Calculated properties

Formula  Functional  Remark  Result
hafnium nitride (100) (Fm-3m) on top of tellurium(10-10) (P3<sub>1</sub>21)  r2SCAN+rVV10 with HSE06 band edges  this method failed a lab check: a barrier's change between two metals on one substrate  electron barrier 0.30 eV; hole barrier 0.11 eV
TiIr<sub>3</sub>(110) (Pm-3m)/boron arsenide (110) (F-43m) junction  r2SCAN+rVV10  -  shortest distance across 2.06 Å; interface dipole -0.39 eV